First-principles data

With PBEsol (partly with r²SCAN force constants) + T-matrix and Boltzmann transport, we obtain for a cobalt-on-silicon substitution in 4H-SiC (P63mc, no. 186) (4H polytype, hexagonal (h) Si site, charge -2, 3 unpaired electrons, no free-carrier scattering, 1e20 defects/cm³) (remark: the same calculation in r2SCAN missed its lab check on dopants that give free carriers; leaves out scattering by the defect's spin or reorientation; from a small supercell, whose images affect the defect strongly) an average mass-only phonon-defect scattering rate at 2 THz of 0.11 ns⁻¹, an average mass-only phonon-defect scattering rate at 3 THz of 0.66 ns⁻¹, an average mass-only phonon-defect scattering rate at 4 THz of 2.8 ns⁻¹, an average mass-only phonon-defect scattering rate at 6 THz of 42 ns⁻¹, an average mass-only phonon-defect scattering rate at 8 THz of 90 ns⁻¹ and an average mass-only phonon-defect scattering rate at 12 THz of 43 ns⁻¹.